We ran r2SCAN meta-GGA on the (11-20) face of La<sub>3</sub>IrAl<sub>3</sub>Si<sub>2</sub> (space group P-62m) (top layer Al, then 2 La) and found that its E<sub>vac</sub> − E<sub>F</sub> is 2.42 eV.
We ran r2SCAN meta-GGA on the (11-1) face of Ca<sub>2</sub>Fe<sub>7</sub>O<sub>11</sub> (space group C2/m) (top layer CaFeO<sub>2</sub>, then O) and found that its E<sub>vac</sub> − E<sub>F</sub> is 2.47 eV.
We ran r2SCAN meta-GGA on the (110) face of AuCu3-type LaPd<sub>3</sub> (top layer half a layer of Pd, then LaPd) and found that its E<sub>vac</sub> − E<sub>F</sub> is 3.58 eV.
We ran r2SCAN meta-GGA on the (0001) face of K<sub>8</sub>Na<sub>3</sub>Tl<sub>13</sub> (space group R-3m) (top layer half a layer of Na, then 3 Tl) and found that its E<sub>vac</sub> − E<sub>F</sub> is 2.49 eV.